* Zn3STe2 in #21, Zn_i (q = 0), 24-atom cell, chemical potentials of the pure elements: N12 (remark: doubtful: it includes the strain energy of another functional's geometry) defect formation enthalpy ΔH_f 1.46 eV
* Zr3Ge2 in #127, V_Zr (q = 0) (4-fold site), supercell size: 30 atoms, chemical potential limit: Zr-rich: r2SCAN defect formation enthalpy ΔH_f 3.11 eV